DFT results

| compound | space group | system | method | remark | result |
|---|---|---|---|---|---|
| Cu6ZnO8 | Fm-3m | Mg substituting for Zn (MgZn), 1 in 4 | GGA-PBEsol | - | substitution energy -2.93 eV |
| HfTiNbPd | P4mm | (110) surface, 11.5 Å film | GGA-PBEsol | - | surface energy 2.12 J/m² |
| SnGe11 | C222 | - | DFT-LDA | - | density of states within about 0.4 eV of the Fermi level 0.052 states/eV per atom |
| HfTiGe | P-62m | (10-10) slab, 18.2 Å film | r2SCAN meta-GGA | - | mean distance to the nearest neighbour 2.663 Å; distance between the film's outermost nuclei 16.75 Å; shortest distance between two atoms 2.551 Å |
| silver indium selenide (AgInSe2) | R-3m | Cd substituting for In (CdIn), 1 in 7 | HSE06 hybrid DFT | - | density of states within about 0.4 eV of the Fermi level 0.291 states/eV per atom |
| CaMgCu2P2 | P-3m1 | - | r2SCAN meta-GGA | - | density of states within about 0.2 eV of the Fermi level 0.058 states/eV per atom |
| LaNi3Zn2 | Cmcm | (110) surface, 6.1 Å film | WC | doubtful: it includes the strain energy of another functional's geometry | surface energy 1.73 J/m² |
| YScSb2 | P-3m1 | - | r2SCAN+SOC | doubtful: it includes the strain energy of another functional's geometry | formation energy -1.23 eV per atom |
| LaRh2Zn5 | Immm | Ag substituting for Zn (AgZn) (9-fold site), 1 in 20 | r2SCAN+SOC | - | density of states within about 0.4 eV of the Fermi level 0.439 states/eV per atom |
| RbCaCO3F | P-6m2 | (11-20) slab, 10.2 Å film | GGA-PBEsol | - | surface energy 0.41 J/m² |
| Ca4O3F2 | C2/m | - | GGA-PBEsol | doubtful | hole mass (harmonic mean over directions) 1.593 m_e |
| Cr3Rh7 | C2/m | - | MACE-MPA-0 (machine-learned potential) | not the ground state | bulk modulus 231 GPa |
| ZrTa3Al2C2 | P3m1 | neutral Ta-on-Al antisite (next to 6 Al and 6 Ta), 32-atom cell | mBEEF | doubtful: the average over energy may be far from the value at the Fermi level itself, and can even change the other way | density of states within about 0.4 eV of the Fermi level 0.347 states/eV per atom |
| molybdenum ditelluride (MoTe2) | P-6m2 | - | EV93 | - | hole mass (harmonic mean over directions) 0.902 m_e |
| Ga2NP | R3m | In substituting for Ga (next to 4 N), 1 in 16 | GGA-PBEsol | - | computed gap between filled and empty levels 0.000 eV |
| CaYAuGe | F-43m | Al substituting for Ge, 1 in 8 | optB88-vdW | doubtful: it includes the strain energy of another functional's geometry | substitution energy 0.61 eV |
| TiNb | P4/mmm | (110) slab, 9.7 Å film | r2SCAN meta-GGA | - | computed band gap 0.00 eV |
| Au6InSb | P-6m2 | - | DFT-LDA | - | volume 18.2 Å³ per atom |
| Gd3InO6 | R-3 | Tl substituting for In (TlIn) (site 2 of 2), 1 in 4 | GGA-PBEsol | - | net spin moment of the cell 84 μB; largest spin moment on one atom 6.847 μB |
| ZrAgAl | P6_3/mmc | (11-20) slab, 9.1 Å film | r2SCAN meta-GGA | - | surface energy 1.63 J/m² |
| Li2Ba2SbBi | P-6m2 | (11-20) slab, 4.9 Å film | r2SCAN+D4 | - | electron affinity 1.91 eV |
| Ru2NiAg | Cmmm | In substituting for Ru (InRu), 1 in 18 | GGA-PBEsol | - | substitution energy -1.17 eV |
| Nb2Pd | Fmmm | (100) surface, 5.4 Å film | HSE06 hybrid DFT | - | computed band gap 0.00 eV |
| SrPd2In | R-3m | (10-10) slab, 8.0 Å film | HSE12s+SOC | doubtful | density of states within about 0.2 eV of the Fermi level 0.313 states/eV per atom |